At the r²SCAN+rVV10 level, I-4 BPO4(100)/C2/c SrAl4O7(001) shows a separation work of 1.61 J/m2, a minimum atom–atom distance between film and substrate of 1.40 Å and an interface dipole of 2.35 eV.

According to r²SCAN+rVV10 with HSE06 band edges, Fm-3m PaAs(100) on P-3m1 CaZn2As2(10-11) (remark: this method failed a lab check: a barrier's change between two metals on one substrate) has a Schottky barrier height for electrons of 0.591 eV and a Schottky barrier height for holes of 0.623 eV.

According to r²SCAN+rVV10 with HSE06 band edges, Ni(111) on LaAlO3(10−14) (rhombohedral perovskite structure) has a Schottky barrier height for electrons of 1.53 eV.

At the r²SCAN+rVV10 level, Fm-3m PrH2(110)/P6_3/mmc Nb2GaC(0001) shows a separation work of 2.07 J/m2, a minimum atom–atom distance between film and substrate of 2.02 Å and a Φ(PrH2) − Φ(Nb2GaC) of -2.98 eV.

According to r²SCAN+rVV10 with HSE06 band edges, Fm-3m HfO2(111) with a P6_3/mmc MoS2(0001) overlayer has a VBM of MoS2 relative to HfO2 of 2.23 eV and a CBM of MoS2 relative to HfO2 of -1.76 eV. Experimentally, the interface of HfO2 with MoS2 has a conduction band offset of 1.52 eV (HfO2's edge is the higher, monolayer MoS2).

At the DD-r²SCANH with spin-orbit coupling level, monoclinic B3 In1 O6 [C2] shows a minimum direct energy gap less the fundamental gap with the dielectric-dependent hybrid DD-r²SCANH of 0.35 eV.

According to r²SCAN+rVV10, I4/mmm MoSi2(001)/I-43d Bi4Si3O12(100) has a minimum atom–atom distance between film and substrate of 1.66 Å and an interface dipole of 0.323 eV.

At the r²SCAN+rVV10 level, Pnma SrRuO3(010) on P-6m2 WC(10-10) shows a separation work of 2.83 J/m2, a minimum atom–atom distance between film and substrate of 1.97 Å and a Φ(SrRuO3) − Φ(WC) of -0.508 eV.

According to r²SCAN+rVV10 with HSE06 band edges, F-43m ScNiSb(110) with a Pnma YF3(010) overlayer has a VBM of YF3 relative to ScNiSb of -7.28 eV and a CBM of YF3 relative to ScNiSb of 2.68 eV.

According to r²SCAN+rVV10, Pa-3 RuTe2(111) on P63/mmc SrAgP(0001) has a separation work of 1.72 J/m2, a minimum atom–atom distance between film and substrate of 2.27 Å and an interface dipole of 0.300 eV.

At the r²SCAN+rVV10 level, Immm K2PtS2(011)/I4/mcm TlSe(110) shows a separation work of 0.396 J/m2, a minimum atom–atom distance between film and substrate of 3.10 Å and an interface dipole of -0.987 eV.

According to r²SCAN+rVV10, Pnma Sr3SiO(010)/Pnma Sr2Si(100) has a separation work of 1.13 J/m2, a minimum atom–atom distance between film and substrate of 2.29 Å and an interface dipole of 0.291 eV.

At the r²SCAN+rVV10 level, P4_2/ncm AuI(001)/Pnma PbCl2(100) shows a separation work of 0.135 J/m2, a minimum atom–atom distance between film and substrate of 3.55 Å and an interface dipole of -0.0995 eV.

At the r²SCAN+rVV10 level, Fm-3m PbTe(111) on R-3m KNdTe2(0001) shows a separation work of 0.839 J/m2, a minimum atom–atom distance between film and substrate of 3.39 Å and an interface dipole of 2.68 eV.

At the r²SCAN+rVV10 level, trigonal Bi1 Sc4 Te3 [P-3m1] shows a magnetic moment of 0.00 μB per atom.

At the r²SCAN+rVV10 level, Fm-3m Ca(111)/Cmcm AgCuS(100) shows a minimum atom–atom distance between film and substrate of 2.58 Å and an interface dipole of -1.88 eV.

According to r²SCAN+rVV10 with HSE06 band edges, P4_2/mnm TiO2(110) with an Immm Sr2PdO3(001) overlayer has a VBM of Sr2PdO3 relative to TiO2 of 1.99 eV and a CBM of Sr2PdO3 relative to TiO2 of 0.643 eV.

At the HSE06 with spin–orbit coupling level, the Ge/GaAs heterojunction, coherently strained to (110)-oriented MgS shows a VBM of Ge relative to GaAs of 0.583 eV, a calculated Eg(Ge) of 0.713 eV and a calculated Eg(GaAs) of 1.31 eV. Experimentally, the interface of Ge with GaAs has a valence band offset of 0.56 eV (Ge's edge is the higher).

At the r²SCAN level, trigonal Al1 Si1 W1 [P3_212] shows an E_form of -0.25 eV atom⁻¹.

According to r²SCAN, the amorphous ZrO2–Ti3Ag interface (remark: a learned potential made the glass) has a work function of the separated electrode of 3.58 eV and an unrelaxed work of separation of 3.54 J/m2.

According to r²SCAN with HSE06 band edges, the amorphous ZrO2–Nb3Zr interface (remark: a learned potential made the glass; doubtful) has a Schottky barrier height for holes of 4.14 eV.

At the r²SCAN+rVV10 level, P41212 TeO2(110) on P2/c YTaO4(010) shows a separation work of 0.536 J/m2, a minimum atom–atom distance between film and substrate of 2.22 Å and an interface dipole of -1.07 eV.

At the r²SCAN+rVV10 level, P4/nmm BaZrN2(001) on P-3m1 TiS2(0001) shows a separation work of 1.03 J/m2, a minimum atom–atom distance between film and substrate of 3.20 Å and an interface dipole of -3.98 eV.

At the r²SCAN+rVV10 level, C2/m Ni3Sn4(20-1) on P63/mmc ScAl3C3(0001) (remark: this method failed a lab check: work of separation) shows a separation work of 1.77 J/m2.